HSE06 hybrid DFT gives interstitial H (H_i) in hexagonal Ca6GaN5 (P63/mcm) a (+/0) defect level above the top of the valence band of 1.60 eV and a donor ionization energy (+/0) of 0.03 eV. DD-RSH-CAM predicts that I at the Se position (ISe) in triclinic CsSnSe3 (P-1) (Wyckoff site 2i, x = 0.34, y = 0.21, z = 0.95) has a (+/0) defect level above the top of the valence band of 1.89 eV, a donor ionization energy (+/0) of 0.55 eV, an acceptor ionization energy (0/−) of 1.93 eV and a (0/−) defect level below the bottom of the conduction band of 0.51 eV.